The reaction Sn-O-H* + InMe3 → Sn-O-InMe2* + CH4 (next cycle's ligand exchange; following O-H* + SnCl4 → O-SnCl3* + HCl and then O-SnCl3* + H2O → O-SnCl2(OH)* + HCl and then O-SnCl2(OH)* + H2O → O-SnCl(OH)2* + HCl and then O-SnCl(OH)2* + H2O → O-Sn(OH)3* + HCl; the grafted Sn is bonded to one O and one OH of the surface) on α-cristobalite SiO2(101) at a hydroxyl coverage of 4.9 nm⁻² (one OH per silanol Si) (calculated in a cell of 1.63 square nanometers) was studied in r2SCAN+rVV10 (remark: other bonds change too; the starting surface has a lower form), where its outward dipole change Δμ per cell (TS − initial surface) equals 0.05 e Å, its vacuum-referenced highest occupied level of the reacted slab once any volatile product has desorbed equals -6.70 eV, its vacuum-referenced LUMO level of the slab after the step and desorption of any gaseous product equals -3.00 eV and its change in slab dipole per cell along the outward normal from before to after the step, once any volatile product has left equals 0.13 e Å.